Computed values

W₃Ag [P2/m] by LDA -> electronic density of states near the Fermi level (within about 0.2 eV) 0.727 states/eV per atom
tausonite (SrTiO₃) by RPBE (remark: doubtful) -> direction-averaged hole mass mh (harmonic mean) 1.181 m_0